Computed values

zirconium telluride (ZrTe) (No. 129) by GGA-PBEsol (remark: doubtful: it includes the strain energy of another functional's geometry) → ΔHf -0.92 eV per atom
nickel indium nitride (Ni6In2N) (No. 225), (111) face, 13.0 Å slab by HSE → electron work function 4.89 eV
TiRh4Al5 intermetallic (No. 123), (110) face, 4.2 Å slab by HSE → electron work function 4.56 eV
scandium hafnium titanium nitride (Sc3HfTiN4) (No. 12) by GAM (remark: doubtful: it includes the strain energy of another functional's geometry) → ΔHf -1.04 eV per atom
hafnium copper germanide (HfCuGe2) (No. 129), (100) face, 7.5 Å slab by HISS+SOC → electron work function 4.49 eV
ordered Cs0.75K0.25HfTe2 (No. 160) by BEEF-vdW → ΔHf -0.82 eV per atom
ZnGa4As4S(11-20) (No. 160), 7.9 Å slab by optB86b-vdW → ionization energy 5.24 eV
weberite Na2NiFeF7, Kr_{i} (q = 0) defect, 44-atom supercell by PBEsol+DMFT (remark: not the ground state) → largest long-lived d-shell local moment in the paramagnetic state 4.833 μ_B, largest equal-time local magnetic moment of any d shell 4.849 μ_B
Ca3YPt4 intermetallic (No. 139), Y_{Ca} (q = 0) defect (8-fold site), 32-atom supercell by HSE (remark: doubtful) → DOS near EF (about ±0.4 eV) 0.283 states/eV per atom
Pt4NiCu11 intermetallic (No. 69), V_{Cu} (q = 0) defect (site 3 of 5), 32-atom supercell by r²SCAN → DOS near EF (about ±0.4 eV) 0.625 states/eV per atom
europium iron phosphide (EuFe2P2) (No. 139), (101) face, 10.6 Å slab by CHGNet 0.3.0 (machine-learned potential) → specific surface energy 0.84 J m-2
HfVGa intermetallic (No. 139), W_{V} defect, on 1 of 10 sublattice sites by HSE → DOS near EF (about ±0.4 eV) 0.595 states/eV per atom
In4NP2As(010) (No. 8), 10.1 Å slab by HSE → electron affinity (EA) 4.32 eV
calcium zinc silicide (Ca3Zn2Si4) (No. 12) by PET-OMat-S (machine-learned potential) (remark: without LO-TO splitting) → highest-frequency Γ mode without LO–TO splitting 410 1/cm
ZnWO4 (P2/c), Ge substituting for W, 1 in 4 by r2SCAN+rVV10 → net spin magnetization integrated over the cell 2 μ_B, largest atomic spin magnetic moment 0.737 μ_B
Ca4MnCoTa2O12 (P-1) by EV93 → net magnetic moment μ 0.31 μB per atom
6R-TaS2 (No. 160), I_{S} defect (site 4 of 4), on 1 of 16 sublattice sites by r2SCAN+D3(BJ)+SOC (remark: doubtful: it includes the strain energy of another functional's geometry) → ΔE_sub 1.26 eV
HfS (I41md), (110) surface, 17.9 Å film by LDA → electron work function 2.96 eV
Zr2AsN, slab model of the (110) surface, thickness ≈ 8 Å, indexed as {100} in the underlying cubic cell by GGA-PBEsol → DOS near EF (about ±0.2 eV) 0.489 states/eV per atom
copper niobium oxide (Cu3Nb2O8) (No. 2) by r2SCAN+D3(BJ) (remark: not the ground state; doubtful: it includes the strain energy of another functional's geometry) → ΔHf -1.87 eV per atom
Ba3CrN3 (P63/m), (0001) surface, 13.5 Å film by OFR2 → electron work function 2.25 eV
CuInSn2 intermetallic (No. 123), V_{In} (q = 0) defect, 32-atom supercell by GGA-PBEsol → DOS near EF (about ±0.4 eV) 0.395 states/eV per atom
manganese tin oxide (Mn2Sn3O8) (No. 12) by MACE-MPA-0 (machine-learned potential) → min. optical phonon freq. at Γ (imag. as negative) 104.2 1/cm
Y2CF2 (No. 164) by HSE03+SOC → computed minimum direct band gap 1.948 eV